DFT results

We ran PBEsol on the asymmetric 38.8° grain boundary (-8 -11 10)/(16 -5 -2) (Σ95) in bcc Mo (remark: not checked against measurements) and found that its γGB is 2.2 J m-2.
When polar orthorhombic (Pca21) Hf0.5Zr0.5O2 with Sc on 6.25% of the cation sites and compensating vacancies on 1.56% of the O sites ((001) film at 0% biaxial strain, one quasi-random Hf15Zr15Sc2O63 cell, uniform polarization reversal with the polar and spacer layers swapping roles) is calculated with HSE06 on r2SCAN+rVV10 geometries, the calculated band-gap energy (at the transition state) is 5.44 eV.
When the 12 non-hydroxyl O atoms (those within 4 Å of the defect) at interstitial H (charge +1; as a hydroxyl; nearest metals Zn at 2.4 Å, Zn at 2.4 Å, Zn at 2.5 Å, Zn at 2.7 Å and Zn at 2.8 Å) in amorphous In-Ga-Zn-O (In:Ga:Zn = 1:1:4) is calculated with r2SCAN (remark: not checked against measurements; a learned potential made the glass; without the cell's charged background, about 0.2 eV higher per unit of positive charge), the average initial-state O 1s core-level binding energy shift relative to the same atoms in the defect-free structure is 0.01 eV.
When A15 Mo₃Os (r2SCAN-relaxed structure) is calculated with LAK + Boltzmann transport with a constant mean free path (remark: the same calculation in r2SCAN missed its lab check; the mean Hall coefficient's sign depends on the scattering that is assumed), the normal Hall coefficient at 295 K (low field, negative for n-type conduction) is 0.225 ×10⁻¹⁰ m³/C.